Simulation summary

| crystal | space group | theory | result | lab value |
|---|---|---|---|---|
| rhombohedral Cu1 Fe2 O4 | No. 160 | r2SCAN+U | highest magnetic moment on any atom 3.95 μB; μ0M 0.94 T; absolute spin polarisation at the Fermi level 100 %; energy change from FM to the most stable non-FM ordering -98 meV per magnetic atom | Cu1 Fe2 O4 (phase not stated): saturation magnetisation 0.17 T (saturation) |
| CsLu5Se8 | C2/m | r2SCAN+rVV10 | theoretical density 6.84 g cm⁻³; decomposition energy ΔEd (compound minus competing phases) 5 meV atom⁻¹; cohesive energy 5.31 eV per atom | - |
| hexagonal Ca1 Ge2 Ru3 | No. 191 | DFT (r2SCAN) | highest magnetic moment on any atom 0.63 μB; μ0M 0.00 T; absolute spin polarisation at the Fermi level 0.0 %; energy change from FM to the most stable non-FM ordering -3 meV per magnetic atom | - |
| Ra2LaOsO6 | Fm-3m | PBE0 | theoretical Eg^dir 2.94 eV; theoretical density 9.02 g cm⁻³ | - |
| orthorhombic B1 Li1 O2 | No. 26 | r2SCAN+rVV10 | formation energy per atom -2.5 eV per atom | B1 Li1 O2 (P21/c): formation enthalpy -1019.2 kJ/mol (298.15 K) |
| monoclinic Br1 Co1 I1 | No. 9 | r2SCAN+U+rVV10 | theoretical density 4.54 g cm⁻³; decomposition energy ΔEd (compound minus competing phases) 33 meV atom⁻¹ | - |
| rhombohedral Al1 Lu3 O6 | No. 148 | hybrid DFT (HSE06) | volume 12 Å³ per atom | - |
| tetragonal Cu1 K1 Mn1 Se2 | No. 119 | r2SCAN+rVV10 | theoretical density 4.71 g cm⁻³; decomposition energy ΔEd (compound minus competing phases) -20 meV atom⁻¹; cohesive energy 3.73 eV per atom | - |
| orthorhombic Br4 K2 Mg1 | No. 65 | r2SCAN+rVV10 | volume 36 Å³ per atom | - |
| triclinic K2 S11 Si5 | No. 1 | G0W0@r2SCAN, before the exciton | theoretical Eg (G0W0, no excitonic correction) 4.27 eV | - |
| cubic Cs2 F6 Sc1 Tl1 | No. 225 | hybrid DFT (HSE06) | theoretical band gap Eg 6.3 eV | - |
| Y3Ag4Ge4 | Immm | DFT (r2SCAN) | formation energy per atom -0.6 eV per atom | - |
| Ta4NiSe | P4/nmm | r2SCAN+rVV10 | volume 17 Å³ per atom | - |
| orthorhombic Ga1 Nb1 O4 | No. 18 | DFT (r2SCAN) | formation energy per atom -2.5 eV per atom | - |
| MnFeOF3 | P-421m | r2SCAN+U | net spin moment 0.0 μB per atom | - |
| cubic ordered Zr0.5Ti0.5F3 | No. 225 | DFT (r2SCAN) | theoretical density 3.04 g cm⁻³; cohesive energy 5.66 eV per atom | - |